Computed values

RPBE on rescaled r2SCAN geometries predicts that Ar trapped at a vacancy in Ta (Im-3m) (remark: not checked against measurements) has a log₁₀ cv for 50% Ar trapping at 100 °C (cv in vacancies per host atom) of -62.2, a log₁₀ cv for 50% Ar trapping at 400 °C (cv in vacancies per host atom) of -34.9 and a log₁₀ cv for 50% Ar trapping at 800 °C (cv in vacancies per host atom) of -22.3.

r2SCAN+rVV10 on rescaled r2SCAN geometries predicts that Ar trapped at a vacancy of Ti in TiAl3 (I4/mmm) (remark: not checked against measurements; the lowest interstitial has a host atom off its site, which may take a high barrier to reach; in the undisturbed crystal it would dissolve less, bind to vacancies much more strongly and perhaps move faster) has a log₁₀ cv for 50% Ar trapping at 100 °C (cv in vacancies per host atom) of -46.7, a log₁₀ cv for 50% Ar trapping at 400 °C (cv in vacancies per host atom) of -25.9 and a log₁₀ cv for 50% Ar trapping at 800 °C (cv in vacancies per host atom) of -16.3.